{"formula": "Ba2MnZn2Sb2O2", "sg": "I4/mmm", "xc": "HSE06", "average volume per atom [A^3/atom]": 21.8}
{"formula": "Ti3Mo2Cu", "sg": "P4/mmm", "xc": "TPSS", "average volume per atom [A^3/atom]": 15.2}
{"formula": "CoBr3", "sg": "C2/m, monoclinic", "case": "on the lattice of IrBr3", "xc": "r²SCAN+rVV10", "average distance from each atom to its closest neighbor [angstrom]": 2.421, "⟨d⟩ from the Co site to its 6 NNs [angstrom]": 2.423}
{"formula": "ordered KAlSe0.5S1.5", "sg": "P1, triclinic", "xc": "WC", "average electron effective mass [m₀]": 0.35}
{"formula": "Ag2HgGeS2TeSe", "sg": "P1, triclinic", "xc": "HSE06", "average volume per atom [A^3/atom]": 26.1}
{"formula": "LiTiPtGa", "sg": "F-43m, cubic", "xc": "LDA", "calculated energy band gap [eV]": 1.13}
{"formula": "Ti4CuAg", "sg": "P4/mmm, tetragonal", "case": "on the lattice of Ti4AuAg", "xc": "PBEsol", "bulk resistivity × MFP, c direction [10⁻¹⁶ Ω m²]": 21.02}
{"formula": "ordered Ge0.125Si0.875", "sg": "R3, rhombohedral", "xc": "LDA", "average volume per atom [A^3/atom]": 18.0}
{"formula": "LaPtCu4", "sg": "P-6m2, hexagonal", "case": "on the lattice of SrPtCu4", "xc": "r2SCAN", "average DOS within approximately ±0.2 eV of the Fermi level [states/eV per atom]": 0.472, "free-carrier plasma energy averaged over all directions [eV]": 4.344, "ω_p (basal plane) [eV]": 3.590, "ħω_p,c [eV]": 5.552, "ρ × λ (directional average) [10⁻¹⁶ Ω m²]": 14.42, "in-plane ρ_0 × λ (⊥ c) [10⁻¹⁶ Ω m²]": 18.72}
{"formula": "PtNi3Al4", "sg": "Cmmm, orthorhombic", "xc": "WC", "average DOS within approximately ±0.2 eV of the Fermi level [states/eV per atom]": 0.381}
{"formula": "SrMgLaIn", "sg": "P4mm, tetragonal", "xc": "PET-MAD-S 1.6 (machine-learned potential)", "G_VRH [GPa]": 15.02, "aggregate Young's modulus Y (VRH) [GPa]": 38.97, "C11 [GPa]": 40.39, "C12 [GPa]": 28.78, "C13 [GPa]": 26.41, "C33 [GPa]": 44.58}
{"formula": "Cd4Zn2Se2TeS3", "sg": "P1, triclinic", "xc": "r2SCAN", "average electron effective mass [m₀]": 0.14}
{"formula": "Mn2B", "sg": "I4/mcm, tetragonal", "expt.": "Mn2B (phase not stated): band gap = 0 eV (a metal, no gap)", "xc": "r2SCAN", "calculated energy band gap [eV]": 0.00}
{"formula": "L12 TiIr3", "sg": "Pm-3m, cubic", "xc": "PET-OMAD-S (machine-learned potential)", "longitudinal sound velocity v_l (polycrystalline) [km/s]": 5.404, "speed of sound (shear waves, polycrystal) [km/s]": 3.145, "θ_D from the mean sound velocity [K]": 430.4}
{"formula": "B1 BaTe", "case": "+1.5% biaxial strain in the (001) plane", "xc": "RS-DDH", "calculated direct band gap [eV]": 3.004}
{"formula": "Sr2CuCoSi2", "sg": "P-4m2, tetragonal", "xc": "r2SCAN", "volumetric mass density [g/cm3]": 4.111, "average distance from each atom to its closest neighbor [angstrom]": 2.620, "lattice constant a [angstrom]": 4.024, "cell parameter along the c axis [angstrom]": 8.828, "⟨d⟩ from the Cu site to its 4 NNs [angstrom]": 2.338}
{"formula": "YAgIn5", "sg": "P4/mmm, tetragonal", "xc": "r2SCAN", "calculated energy band gap [eV]": 0.00}
{"formula": "Ca2VO4", "sg": "Fd-3m, cubic", "xc": "SOGGA", "net magnetic moment μ [Bohr magnetons per atom]": 0.14}
{"formula": "BaBi2ZrO6", "sg": "R-3", "case": "at 1.5 GPa", "xc": "PBEsol", "calculated direct band gap [eV]": 2.606}
{"formula": "GaBr2", "sg": "C2/m", "xc": "HSE06+D3(BJ)", "E_form [eV atom⁻¹]": -1.02}
{"formula": "BaYS2F", "sg": "P4/mmm, tetragonal", "xc": "HSE06", "average electron effective mass [m₀]": 0.38}
{"formula": "CuInBi", "sg": "P6_3mc, hexagonal", "case": "on the lattice of AuInBi", "xc": "PET-OMat-S (machine-learned potential)", "lowest optical phonon frequency at Γ (imaginary shown as negative) [cm^-1]": 20.07}
{"formula": "PdNiF6", "sg": "R-3, rhombohedral", "xc": "MACE-MPA-0 (machine-learned potential)", "average volume per atom [A^3/atom]": 12.8}
{"formula": "ordered Cd0.75Mg0.25S0.25Te0.75", "sg": "R3m, rhombohedral", "xc": "PBEsol", "remark": "doubtful", "κ_ph ∥ c at 300 K [W/(m K)]": 2.802}
{"formula": "Cr2FeCoAl8", "sg": "I4/mmm, tetragonal", "xc": "PBEsol", "remark": "not the ground state", "volumetric mass density [g/cm3]": 4.568, "average distance from each atom to its closest neighbor [angstrom]": 2.522, "lattice constant a [angstrom]": 4.267, "cell parameter along the c axis [angstrom]": 17.36, "⟨d⟩ from the Cr site to its 8 NNs [angstrom]": 2.554}
{"formula": "Ta2CrMn2Co", "sg": "C2/m, monoclinic", "xc": "PBEsol", "longitudinal sound velocity v_l (polycrystalline) [km/s]": 5.747, "speed of sound (shear waves, polycrystal) [km/s]": 2.937, "θ_D from the mean sound velocity [K]": 419.6}
{"formula": "Gd3MoO6", "sg": "R-3, rhombohedral", "xc": "M06-SX", "remark": "doubtful: the run may have ended in a false, metastable or unconverged electronic or spin state", "calculated energy band gap [eV]": 1.87}
{"formula": "CoPdSi2", "sg": "Pmc2_1, orthorhombic", "xc": "r²SCAN+rVV10", "E_form [eV atom⁻¹]": -0.49}
{"formula": "SrMgCuZn", "sg": "R3m, rhombohedral", "xc": "PBEsol", "remark": "without LO-TO splitting", "highest Γ-point phonon frequency [cm^-1]": 298}
{"formula": "ZrScRh10", "sg": "C2/m, monoclinic", "xc": "r2SCAN", "average volume per atom [A^3/atom]": 14.6}
{"formula": "HgZn5Te6", "sg": "P3m1, trigonal", "xc": "PBEsol", "E_form [eV atom⁻¹]": -0.34}
{"formula": "ScInSe3", "sg": "P2_1/m, monoclinic", "xc": "PET-OMAD-S (machine-learned potential)", "average volume per atom [A^3/atom]": 26.7}